Au2BiCs4P in Amm2, No. 38
functional: vdW-DF-cx
calculated electronic band gap: 0.9 eV

Al2CuPtTi2 in P-6m2, No. 187, uniaxial strain ε = -0.8% along [1-100]
functional: GGA-PBEsol
V/N: 15 Å³/atom